{"formula": "MgAlY6C2", "sg": "P4/mmm, No. 123", "case": "superlattice, 1/1 stacking", "xc": "PBEsol", "E_f [eV atom⁻¹]": -0.34}
{"formula": "Ti3In", "sg": "Pmmn, No. 59", "xc": "r2SCAN", "volume [A^3/atom]": 18.0}
{"formula": "Sc3TiNi2", "sg": "P4/mmm", "xc": "HSE06", "calculated bandgap [eV]": 0.00}
{"formula": "Zn2Sn2Ge2P2BiAs", "sg": "P1", "case": "2 + 2 superlattice", "xc": "PBEsol", "density of states within about 0.4 eV of the Fermi energy [states/eV per atom]": 0.235}
{"formula": "CaCu2Sn2", "sg": "C2/m", "xc": "HSE06", "volume [A^3/atom]": 21.5}
{"formula": "LaPdGe2", "sg": "Cmcm", "xc": "mBEEF", "remark": "doubtful: it includes the strain energy of another functional's geometry", "E_f [eV atom⁻¹]": -0.94}
{"formula": "cubic lanthanum aluminum oxide", "sg": "Pm-3m, No. 221", "xc": "RPA@r²SCAN", "remark": "doubtful: it includes the strain energy of another functional's geometry", "E_f [eV atom⁻¹]": -3.63, "expt.": "LaAlO3 (perovskite, R-3c): formation enthalpy -1801.6 kJ/mol (298 K)"}
{"formula": "Ti2AgAu", "sg": "P2/m, No. 10", "case": "superlattice, 2/2 stacking", "xc": "LDA", "remark": "doubtful: it includes the strain energy of another functional's geometry", "E_f [eV atom⁻¹]": -0.15}